r2SCAN with half a core hole run on amorphous GaZnO_x (Ga/Zn = 1/1), O atom (neighbours Ga at 1.80 Å (which has 4 O), Zn at 1.95 Å (4 O), Zn at 1.98 Å (4 O); 3.4 Å from the defect) at an O vacancy (charge 0; the missing O was bonded to 2 Ga and 1 Zn; nearest metals Ga at 1.5 Å, Ga at 1.7 Å, Zn at 2.5 Å, Ga at 3.5 Å and Ga at 3.8 Å) (remark: such values missed their lab check; a learned potential made the glass) finished: O K-edge onset energy relative to that of the same atom in the defect-free cell = -0.36 eV, O K-edge XANES centroid shift (same atom, with defect minus without) = 0.10 eV
r2SCAN with half a core hole run on InGaZnO4 with an amorphous structure, O atom (neighbours Ga at 1.87 Å (which has 4 O), Zn at 1.95 Å (4 O), Zn at 2.24 Å (5 O), In at 2.26 Å (6 O); 2.58 Å from the defect) at an O vacancy (charge +2; the missing O was bonded to 1 In, 1 Ga and 2 Zn; nearest metals Zn at 2.2 Å, Zn at 2.4 Å, Ga at 2.5 Å, In at 2.6 Å and Ga at 3.5 Å) (remark: such values missed their lab check; a learned potential made the glass) finished: O K-edge onset energy relative to that of the same atom in the defect-free cell = -0.30 eV, O K-edge XANES centroid shift (same atom, with defect minus without) = -0.18 eV
LAK with a full core hole on r2SCAN geometries run on amorphous In-Zn oxide (In:Zn = 2:1), O atom (neighbours In at 2.07 Å (which has 5 O), In at 2.13 Å (5 O), In at 2.17 Å (5 O), In at 2.42 Å (6 O); 3.99 Å from the defect) at an O vacancy (charge +2; the missing O was bonded to 2 In and 1 Zn; nearest metals Zn at 1.5 Å, In at 2.1 Å, Zn at 2.7 Å, In at 2.9 Å and Zn at 3.1 Å) (remark: such values missed their lab check; a learned potential made the glass) finished: O K-edge onset energy relative to that of the same atom in the defect-free cell = -0.47 eV, O K-edge XANES centroid shift (same atom, with defect minus without) = -0.24 eV
r2SCAN with a full core hole run on amorphous In-Ga-Zn-O (In:Ga:Zn = 2:1:3), O atom (neighbours Zn at 1.94 Å (which has 4 O), Zn at 1.97 Å (4 O), In at 2.08 Å (5 O), Zn at 2.47 Å (5 O); 3.86 Å from the defect) at an O vacancy (charge +2; the missing O was bonded to 1 In and 3 Zn; nearest metals Zn at 1.9 Å, Zn at 2.1 Å, In at 2.5 Å, Zn at 2.6 Å and Zn at 3.1 Å) (remark: such values missed their lab check; a learned potential made the glass) finished: O K-edge onset energy relative to that of the same atom in the defect-free cell = -0.37 eV, O K-edge XANES centroid shift (same atom, with defect minus without) = -0.17 eV
r2SCAN with a full core hole run on amorphous GaZnO_x (Ga/Zn = 2/1), O atom (neighbours Ga at 1.86 Å (which has 4 O), Zn at 2.01 Å (4 O), Zn at 2.06 Å (4 O), Zn at 2.15 Å (4 O); 2.42 Å from the defect) at an O vacancy (charge +2; the missing O was bonded to 2 Ga and 1 Zn; nearest metals Zn at 1.9 Å, Ga at 2.5 Å, Ga at 2.8 Å, Ga at 2.8 Å and Ga at 3.2 Å) (remark: such values missed their lab check; a learned potential made the glass) finished: O K-edge onset energy relative to that of the same atom in the defect-free cell = 0.07 eV, O K-edge XANES centroid shift (same atom, with defect minus without) = -0.52 eV
LAK with a full core hole on r2SCAN geometries run on amorphous InGaO_x (In/Ga = 1/5), O atom (of those within 4 Å) whose 1s level changes most at an O vacancy (charge +2) (remark: such values missed their lab check; a learned potential made the glass; some sites aren't minima in HSE06; most sites include a lasting rearrangement of the glass) finished: defect-induced shift of the O K-edge XAS onset for the same atom (highest of 38 sites) = 0.90 eV, 1σ scatter of the energy shift of the O K-edge XAS onset over 38 sites = 0.75 eV, shift of the O K-edge absorption onset relative to the same atom without the defect, mean over the 4 sites bonded to 2 Ga = -1.36 eV, shift of the O K-edge absorption onset relative to the same atom without the defect, mean over the 20 sites bonded to 3 Ga = 0.25 eV, O K-edge XANES onset energy shift with respect to the same atom in the defect-free host, averaged over the 4 sites where the absorber is bonded to 2 In and 2 Ga = 0.21 eV, O K-edge XANES onset energy shift with respect to the same atom in the defect-free host, averaged over the 6 sites where the absorber is bonded to 1 In and 2 Ga = -0.41 eV
LAK with a full core hole on r2SCAN geometries run on amorphous In-Ga-Zn-O (In:Ga:Zn = 5:1:6), O atom (of a hydroxyl; neighbours In at 2.18 Å (which has 5 O), In at 2.26 Å (6 O), In at 2.26 Å (6 O); H at 1.032 Å; 1.03 Å from the defect) at interstitial H (charge +1; as a hydroxyl; nearest metals In at 2.4 Å, Zn at 2.5 Å, In at 2.6 Å, In at 2.7 Å and In at 3.0 Å) (remark: such values missed their lab check; a learned potential made the glass) finished: O K-edge onset energy relative to that of the same atom in the defect-free cell = 1.39 eV, O K-edge XANES centroid shift (same atom, with defect minus without) = 1.20 eV
r2SCAN with half a core hole run on amorphous In-Ga-Zn-O (In:Ga:Zn = 1:4:1), O atom (neighbours Ga at 1.93 Å (which has 4 O), Ga at 1.94 Å (4 O), In at 2.33 Å (5 O), In at 2.41 Å (5 O); 2.8 Å from the defect) at an O vacancy (charge +2; the missing O was bonded to 3 Ga; nearest metals Ga at 1.7 Å, Ga at 2.3 Å, Ga at 2.3 Å, Ga at 3.4 Å and Ga at 3.6 Å) (remark: such values missed their lab check; a learned potential made the glass) finished: O K-edge onset energy relative to that of the same atom in the defect-free cell = -0.50 eV, O K-edge XANES centroid shift (same atom, with defect minus without) = -0.62 eV
LAK with a full core hole on r2SCAN geometries run on amorphous In-Ga-Zn-O (In:Ga:Zn = 3:1:1), O atom (neighbours In at 2.04 Å (which has 4 O), In at 2.12 Å (5 O), In at 2.15 Å (5 O); 2.58 Å from the defect) at an O vacancy (charge +2; the missing O was bonded to 3 In; nearest metals In at 2.4 Å, In at 2.5 Å, In at 3.0 Å, Zn at 3.1 Å and In at 3.2 Å) (remark: such values missed their lab check; a learned potential made the glass) finished: O K-edge onset energy relative to that of the same atom in the defect-free cell = 0.10 eV, O K-edge XANES centroid shift (same atom, with defect minus without) = -0.14 eV
LAK with a full core hole on r2SCAN geometries run on amorphous In-Ga oxide (In:Ga = 1:1), O atom (of a hydroxyl; neighbours Ga at 1.92 Å (which has 4 O), Ga at 1.98 Å (4 O); H at 0.977 Å; 0.98 Å from the defect) at interstitial H (charge +1; as a hydroxyl; nearest metals Ga at 2.4 Å, Ga at 2.5 Å, Ga at 2.5 Å, Ga at 2.6 Å and In at 3.2 Å) (remark: such values missed their lab check; a learned potential made the glass) finished: O K-edge onset energy relative to that of the same atom in the defect-free cell = 1.69 eV, O K-edge XANES centroid shift (same atom, with defect minus without) = 0.95 eV
r2SCAN with half a core hole run on amorphous In-Ga-Zn-O (In:Ga:Zn = 3:1:2), O atom (neighbours Zn at 2.04 Å (which has 4 O), In at 2.07 Å (6 O), In at 2.24 Å (5 O), In at 2.29 Å (5 O); 2.71 Å from the defect) at an O vacancy (charge 0; the missing O was bonded to 3 In; nearest metals In at 1.3 Å, In at 1.9 Å, In at 2.6 Å, In at 3.6 Å and Zn at 3.8 Å) (remark: such values missed their lab check; a learned potential made the glass) finished: O K-edge onset energy relative to that of the same atom in the defect-free cell = -0.70 eV, O K-edge XANES centroid shift (same atom, with defect minus without) = -0.15 eV
r2SCAN with a full core hole run on amorphous Ga-Zn oxide (Ga:Zn = 5:1), O atom (of a hydroxyl; neighbours Ga at 2.08 Å (which has 5 O), Ga at 2.10 Å (5 O), Ga at 2.14 Å (5 O); H at 0.970 Å; 0.97 Å from the defect) at interstitial H (charge +1; as a hydroxyl; nearest metals Ga at 2.5 Å, Ga at 2.5 Å, Zn at 2.5 Å, Zn at 2.5 Å and Ga at 2.6 Å) (remark: such values missed their lab check; a learned potential made the glass; includes a lasting rearrangement of the glass) finished: O K-edge onset energy relative to that of the same atom in the defect-free cell = 1.68 eV, O K-edge XANES centroid shift (same atom, with defect minus without) = 0.91 eV